Simulation summary

Task: estimate the r2SCAN meta-GGA result for TaNb3Ni8Cu4 (Fmm2, no. 42) (under 2.5 GPa).
Answer: calculated band-gap energy 0.00 eV

Task: estimate the DFT-LDA result for PtS2 (P63mc) (on the lattice of PbS2) (remark: doubtful: it relaxed to a cell whose proportions differ from the given one's by over 8%).
Answer: C44 8.70 GPa

Task: estimate the r2SCAN meta-GGA result for Ag2ZnSiS2Te2 (C2).
Answer: density 5.264 g/cm3, mean NN distance 2.376 Å, unit cell dimension a 13.67 Å, b 5.645 Å, unit-cell parameter c 5.584 Å and ∠(a, c) of the conventional cell 113.0 deg

Task: estimate the evGW0@r2SCAN result for RbYIn2I6 (R3, no. 146).
Answer: calculated smallest direct gap 4.609 eV

Q: What does DFT (PBEsol) give for CoAuAg4Sn6 (P-3m1, no. 164) (in the CoAuCu4Sn6 lattice)?
A: The density of states within about 0.4 eV of the Fermi energy is 0.390 states/eV per atom.

Q: What does DFT-LDA give for Sr2PtCoSi2 (P-4m2) (+1.6% biaxial strain in the (001) plane)?
A: The volume is 22.0 A^3/atom.

Q: What does MACE-MPA-0 (machine-learned potential) give for Ni3In2Sn3 (R-3m, no. 166)?
A: The formation energy from the elements is 0.22 eV/atom.

Task: estimate the r2SCAN meta-GGA result for GePtS3Se (Pm).
Answer: calculated band-gap energy 1.05 eV

Q: What does DFT (PBEsol) give for Hf4GaGeC2 (P-6m2, no. 187)?
A: The volume is 15.7 A^3/atom.

Q: What does DFT-LDA give for WRh2Al3 (P4/mmm, no. 123)?
A: The density of states within about 0.2 eV of the Fermi energy is 0.650 states/eV per atom.

Task: estimate the WC result for Nb2MnIn (P4/mmm, no. 123) (biaxially strained by -1.5% in the (001) plane, cell otherwise fixed).
Answer: density of states within about 0.2 eV of the Fermi energy 0.758 states/eV per atom and mean carrier speed at the Fermi energy 3.431 10⁵ m/s

Task: estimate the HSE06+D3 result for BSe (Fmm2, no. 42).
Answer: calculated smallest direct gap 4.099 eV

Task: estimate the SevenNet-l3i5 (machine-learned potential) result for NbCr5 (Cmmm).
Answer: formation energy from the elements 0.12 eV/atom

Task: estimate the DFT-LDA result for Pb2SnSiP4 (I-4) (remark: doubtful: it relaxed to a cell whose proportions differ from the given one's by over 8%).
Answer: calculated band-gap energy 0.24 eV

Q: What does DFT (PBEsol) give for Al5GaN5As (P1, no. 1) (-2.4% (001) biaxial strain)?
A: The hole conductivity effective mass (directional harmonic mean) is 0.757 m_0, the strain energy is 12.57 meV per atom and the mean biaxial stress (tension positive) is -7.028 GPa.

Task: estimate the DFT (PBEsol) result for Fe2NiAl2B2 (Cmmm).
Answer: formation energy from the elements -0.52 eV/atom